First-principles data

| compound | space group | theory | atomic volume [A^3/atom] |
|---|---|---|---|
| monoclinic zinc nickel oxide (Zn₂Ni₂O₅) | Cm, monoclinic | r2SCAN+U | 9.8 |